First-principles data

AgZn2AlS4 (space group I-42m), p-type carriers / r2SCAN + spin-orbit coupling / Seebeck coefficient at 300 K (doping 1e+18 per cm³) 669 μV/K / Seebeck coefficient at 300 K (doping 1e+19 per cm³) 473 μV/K / Seebeck coefficient at 300 K (doping 1e+20 per cm³) 292 μV/K / Seebeck coefficient at 300 K (doping 1e+21 per cm³) 146 μV/K